Calculated properties

1. amorphous solid Ni$_{36}$Al$_{24}$O$_{40}$, quenched from the melt, started from a ferromagnetic spin configuration: LDA on PBEsol geometries (remark: its elements have begun to separate, so it may depend on the cell's size; one sample has a void; a learned potential made the glass) average absolute atomic magnetic moment 0.21 μ_B, maximum on-site moment magnitude 0.86 μ_B
2. Al$_{3}$Ru$_{2}$ (I4/mmm, #139), ruthenium atoms randomly occupying aluminum lattice sites, 6.0 per 100 lattice sites, i.e. 10% of the Al sublattice, ferromagnetic initialization: r2SCAN on PBEsol geometries (remark: this functional tends to overestimate metals' moments) average magnitude of the atomic magnetic moments 0.05 μ_B, highest absolute value of the atom-resolved magnetic moments m$_{i}$ 1.57 μ_B